Calculated properties

RPBE predicts that an ordered alloy with Be on 1 of 16 W sites in W [Im-3m] (neutral W15Be cell of symmetry Pm-3m, in tension along [100], other stresses relaxed) has a true tensile stress σ at ε = 1% of 3.40 GPa, a true tensile stress σ at ε = 2.5% of 8.03 GPa, a true tensile stress σ at ε = 5% of 14.7 GPa, a true tensile stress σ at ε = 7.5% of 19.4 GPa, a true tensile stress σ at ε = 10% of 22.0 GPa and a true tensile stress σ at ε = 12.5% of 22.9 GPa.